Task: estimate the r2SCAN result for hexagonal Ni3ZnSi2 in P6/mmm.
Answer: bulk modulus 171 GPa

Task: estimate the G0W0 with spin-orbit coupling result for triclinic TaNbO2I4 in P1.
Answer: calculated band gap 1.70 eV

Task: estimate the r2SCAN result for Ge2MoN4 in P63/mmc.
Answer: volume 11.5 Å³ per atom

Q: What does r2SCAN give for Sc4AsSe3 in I4/mmm?
A: The net magnetic moment is 0.00 μB per atom.

Task: estimate the r2SCAN+DMFT at 600 K with no U on the anions, paramagnetic, from the conductivity under 0.5 eV result for trigonal MgTi2N3 in P-3m1 (double counting: following, bands: r2scan, kelvin: 600, wavelength: 633).
Answer: plasma energy of the conductivity under 0.5 eV by DMFT 3.70 eV

Q: What does r2SCAN give for monoclinic HfSnO4 in P2/c?
A: The lattice thermal conductivity in its best direction at 300 K by the Boltzmann equation in r2SCAN is 18.18 W/(m K).

Task: estimate the r2SCAN result for the (10-14) surface of Ag2Ti4O9 in P-3c1.
Answer: ionization potential 5.94 eV

Q: What does r2SCAN+rVV10 give for tetragonal Tl2HgS4 in I-4?
A: The bulk modulus is 32 GPa.

Q: What does r2SCAN give for orthorhombic Y3SbO3 in Pnma?
A: The volume is 18.6 Å³ per atom.

Q: What does r2SCAN+rVV10 give for tetragonal Na2ZnSnO4 in I-4?
A: The volume is 13.7 Å³ per atom.

Task: estimate the r2SCAN+rVV10 result for monoclinic GeIrSe(001) in P2_1/c.
Answer: work function 5.18 eV

Task: estimate the r2SCAN result for MgGa6SiO12 in R-3.
Answer: bulk modulus 208 GPa

Task: estimate the HSE06 result for orthorhombic Sc5Pt2Au3PbSn2Bi2 in Imm2.
Answer: formation energy -0.91 eV per atom

Q: What does r2SCAN give for monoclinic Ni2Te3O8(110) in C2/c?
A: The surface energy is 0.44 J/m².

Q: What does r2SCAN give for tetragonal Bi2Nb10O7 in I4/mmm?
A: The formation energy is -1.55 eV per atom.

Task: estimate the r2SCAN+rVV10 result for monoclinic CuAsTe(110) in C2/c.
Answer: surface energy 0.41 J/m²

Task: estimate the r2SCAN+rVV10 result for trigonal silicon sesquitelluride in P-31m.
Answer: bulk modulus 17 GPa

Task: estimate the HSE06 result for orthorhombic CaAlTiN3 in Cmcm.
Answer: net magnetic moment 0.00 μB per atom

Q: What does r2SCAN+DMFT at 600 K with no U on the anions, paramagnetic, from the conductivity under 0.5 eV give for monoclinic Ni2ScIn2SnO8 in C2/m (double counting: following, bands: r2scan, kelvin: 600, wavelength: 5000)?
A: The plasma energy of the conductivity under 0.5 eV by DMFT is 2.43 eV.

Q: What does HSE06+D3 give for tetragonal CuCd2GaTe4 in I-42m (remark: without LO-TO splitting)?
A: The highest zone-center phonon frequency is 212 cm⁻¹.

Q: What does r2SCAN+rVV10 give for Hg3Te2I2 in I213?
A: The formation energy is -0.29 eV per atom.

Task: estimate the HSE06 result for rhombohedral GaAl3N4 in R3m.
Answer: strongest Raman line above 50 cm⁻¹ in HSE06 648 cm⁻¹, scattering efficiency of the strongest Raman line above 50 cm⁻¹ in HSE06 16.4 10⁻⁹ per cm and steradian, scattering efficiency of all the Raman lines above 50 cm⁻¹, longitudinal ones aside, in HSE06 76.8 10⁻⁹ per cm and steradian, share of the strongest Raman line in the spectrum's area, in HSE06 21 % and highest vibration at Γ, without the longitudinal shift, in HSE06 849 cm⁻¹

Task: estimate the vdW-DF-cx result for triclinic rhenium ditelluride in P-1.
Answer: volume 25.2 Å³ per atom

Task: estimate the r2SCAN result for rhombohedral LaGdAl2O6 in R32.
Answer: volume 10.6 Å³ per atom

Q: What does r2SCAN+rVV10 give for orthorhombic PbBiO2Cl in Pnma?
A: The density is 8.33 g/cm³, the energy above competing phases is -68 meV/atom and the cohesive energy is 4.02 eV/atom.
As measured, PbBiO2Cl (perite, Cmcm) has a density of 8.24 g/cm³ (X-ray cell).

Task: estimate the r2SCAN result for orthorhombic SnGe3O8 in Cmmm.
Answer: density 6.44 g/cm³, energy above competing phases 38 meV/atom and cohesive energy 4.93 eV/atom

Task: estimate the r2SCAN result for chalcopyrite CuAlS2 in I-42d.
Answer: density 3.50 g/cm³ and cohesive energy 4.32 eV/atom
When it is measured, the density is 3.45 g/cm³.

Task: estimate the r2SCAN result for orthorhombic Tb2Ni6CdAl8Si in Cmmm (remark: 4f moments left out).
Answer: net magnetic moment 0.00 μB per atom

Task: estimate the r2SCAN with the gap of HSE06, with independent particles result for monoclinic Sr2La3Nb3O14 in P2_1.
Answer: film's extinction coefficient k at 193 nm 1.14 and film's refractive index n at 193 nm 2.19

Q: What does PBEsol give for tetragonal VBO4 in I-4?
A: The net magnetic moment is 0.00 μB per atom.

Q: What does r2SCAN give for chalcopyrite cadmium silicon diarsenide?
A: The electronic permittivity is 11.38, the lowest optical vibration at Γ is 51 cm⁻¹, the highest vibration at Γ, with the longitudinal shift is 400 cm⁻¹ and the largest principal static permittivity is 14.1.
As measured, it has an electronic permittivity of 11.6 (in the basal plane).

Q: What does r2SCAN give for monoclinic Fe7Ge3S13 in Cc?
A: The net magnetic moment is 0.17 μB per atom.